Computed values

At the r2SCAN+U level, Co2Sc2O7 (I41/a) shows a Vzz(Co) of 13.7 ×10²¹ V/m², a Co quadrupolar asymmetry parameter ηQ of 0.97, a magnitude of the Co quadrupole coupling constant of 139 MHz, a Co NQR frequency ν_NQR (highest line) of 26.9 MHz, a Vzz(Sc) of -5.11 ×10²¹ V/m² and a Sc quadrupolar asymmetry parameter ηQ of 0.24.
At the r2SCAN+rVV10 level, PbCdGe2Cl8 (P-1) shows a Vzz(Pb) of -12.0 ×10²¹ V/m², a Pb quadrupolar asymmetry parameter ηQ of 0.47, a Vzz(Cd) of -6.98 ×10²¹ V/m², a Cd quadrupolar asymmetry parameter ηQ of 0.19, a Vzz(Ge) of -7.52 ×10²¹ V/m² and a Ge quadrupolar asymmetry parameter ηQ of 0.88.